Computed values

titanite-type CaGe2O5 [C2/c], +2.4% biaxial strain in the (100) plane | r2SCAN0 | computed smallest direct gap 5.208 eV
CsRb2CdF5 [Immm] | r2SCAN0 | computed smallest direct gap 7.591 eV